monoclinic Pt₇Cu₃Al₂ in C2/m / r2SCAN meta-GGA / density 15.65 g/cm³ / energy above competing phases 161 meV/atom / cohesive energy 5.29 eV/atom / states at Fermi level 0.53 per eV per atom